First-principles data

Task: estimate the ωB97X-D3(BJ) result for the gas-phase ligand exchange Rh(hfac)(CO)2 + SiH2I2 → RhI(CO)2 + SiH2IOC(CF3)(CHC(CF3)(O)) (hfac: hexafluoroacetylacetonate).
Answer: length of the newly formed Rh–I bond in the first product 2.53 Å, Rh–I Mayer bond order in the first product (new bond) 0.92, first product's Hirshfeld charge on rhodium 0.21 e, r(Si–O) for the bond formed in the second product 1.68 Å, Mayer bond order (MBO) of the newly formed Si–O bond in the second product 1.08 and Hirshfeld partial charge q(Si) in the second product 0.36 e